Simulation summary

1. WTe2 on WSi2N4: r2SCAN+rVV10 with HSE06 band edges conduction band offset (WTe$_{2}$ relative to WSi$_{2}$N$_{4}$) -0.567 eV
2. a-ZrO$_{2}$ with a Ba$_{3}$Al metal gate: r2SCAN with HSE06 band edges (remark: a learned potential made the glass; doubtful) Schottky barrier height for holes 4.38 eV
3. Mo(110) on NaCl(110) (rock salt structure): r2SCAN+rVV10 equilibrium interfacial distance d$_{0}$ 2.38 Å
4. InAs$_{1-x}$P$_{x}$ (x = 0.5625)/InP heterostructure, (001) orientation, at the in-plane lattice constant of InP: HSE06+SOC conduction band offset (InP relative to InAs$_{0.4375}$P$_{0.5625}$) 0.199 eV, valence band offset (InAs$_{0.4375}$P$_{0.5625}$ relative to InP) 0.289 eV, computed band gap of InAs$_{0.4375}$P$_{0.5625}$ 0.896 eV, computed band gap of InP 1.38 eV
5. cubic AlAs(110) on loellingite FeAs$_{2}$(010): r2SCAN+rVV10 with HSE06 band edges valence band offset (AlAs relative to FeAs$_{2}$) -0.286 eV, conduction band offset (AlAs relative to FeAs$_{2}$) 0.371 eV
6. In$_{x}$Ga$_{1-x}$Sb (x = 0.9375)/In$_{x}$Ga$_{1-x}$Sb (x = 0.8125) heterostructure, (001) orientation, at the in-plane lattice constant of In$_{0.8125}$Ga$_{0.1875}$Sb: HSE06+SOC conduction band offset (In$_{0.8125}$Ga$_{0.1875}$Sb relative to In$_{0.9375}$Ga$_{0.0625}$Sb) -0.0167 eV, valence band offset (In$_{0.9375}$Ga$_{0.0625}$Sb relative to In$_{0.8125}$Ga$_{0.1875}$Sb) 0.0266 eV, computed band gap of In$_{0.9375}$Ga$_{0.0625}$Sb 0.0766 eV, computed band gap of In$_{0.8125}$Ga$_{0.1875}$Sb 0.0865 eV
7. orthorhombic Pd$_{7}$Se$_{4}$(010)/trigonal TiS$_{2}$(0001) stack: r2SCAN+rVV10 (remark: this method failed a lab check: work of separation) work of separation 1.16 J m-2
8. rhombohedral GaF$_{3}$(10-14)/tetragonal InGaP$_{2}$(100) [zincblende (110)] stack: r2SCAN+rVV10 work of separation 0.876 J m-2, smallest cross-interface atomic separation 2.00 Å, interface dipole potential step ΔV 1.94 eV
9. Pm-3m LaCd(111) on Pbcn BiVO4(010): r2SCAN+rVV10 smallest cross-interface atomic separation 2.28 Å, interface dipole potential step ΔV -2.32 eV
10. fcc Au(111)/monoclinic MoO$_{2}$(100) stack: r2SCAN+rVV10 work of separation 1.08 J m-2, smallest cross-interface atomic separation 2.43 Å, V$_{CPD}$ 1.04 eV
11. ZnO/Cd$_{x}$Zn$_{1-x}$O (x = 0.0625) heterostructure, (0001) orientation, at the in-plane lattice constant of ZnO: HSE06+SOC (remark: this method failed a lab check: barrier for holes) valence band offset (ZnO relative to Cd$_{0.0625}$Zn$_{0.9375}$O) -0.0395 eV
12. fluorite-type HgF$_{2}$(100)/Ruddlesden-Popper Ca$_{3}$Ti$_{2}$O$_{7}$(100) stack: r2SCAN+rVV10 work of separation 1.84 J m-2, smallest cross-interface atomic separation 2.10 Å, interface dipole potential step ΔV 4.15 eV
13. cubic HfC(100)/ferroelectric orthorhombic HfO$_{2}$(100) stack: r2SCAN+rVV10 smallest cross-interface atomic separation 2.09 Å, interface dipole potential step ΔV -1.28 eV
14. orthorhombic NbB(010)/cubic InP(110) Schottky contact: r2SCAN+rVV10 with HSE06 band edges (remark: this method failed a lab check: a barrier's change between two metals on one substrate) Schottky barrier height for electrons 0.522 eV, Schottky barrier height for holes 0.859 eV
15. hexagonal LaGa$_{2}$(10-12)/orthorhombic GdAlO$_{3}$(100) stack: r2SCAN+rVV10 (remark: this method failed a lab check: work of separation) work of separation 1.11 J m-2
16. Ti(0001) on top of rock salt-structured NaF(001): r2SCAN+rVV10 (remark: this method failed a lab check: a work of adhesion's change between two substrates) work of separation 0.710 J m-2, work of adhesion (lesser of the work of separation and twice the metal surface energy) 0.714 J m-2, wetting angle θ 135 deg